DFT-r2SCAN predicts that Ca2NiAl4Si2 (I4/mmm) has a bulk elastic modulus of 76 GPa.
DFT-r2SCAN gives LaLu(BO3)2 (R-3) a bulk elastic modulus of 138 GPa.
r²SCAN+D4 predicts that Cd(OH)F (R3m) has a bulk elastic modulus of 66 GPa.
DFT-r2SCAN gives Ba5LaZn2Ta4O18 (P3) a bulk elastic modulus of 158 GPa.